Q: What does HSE06 ΔSCF on r2SCAN geometries give for a metal with a share of the trapped electrons at interstitial H (charge -1; with two electrons trapped on metals) in low-density amorphous InGaZnO$_{4}$ (5.24 g/cm³) (remark: not checked against measurements; a learned potential made the glass; without the cell's charged background, about 0.2 eV higher per unit of positive charge; some sites may ionize in a larger cell; most sites include a lasting rearrangement of the glass; most sites are probably less stable than at charge +1)?
A: The average Zn 2p chemical shift at 4 zinc sites from the mean zinc binding energy in the defect-free film is 0.07 eV, the minimum Zn 2p core-level binding-energy shift over 4 Zn sites (relative to the Zn mean in the defect-free film) is -0.25 eV and the highest zinc 2p binding-energy shift among the 4 sites occupied by zinc, with that element's mean in the defect-free film taken as zero is 0.63 eV.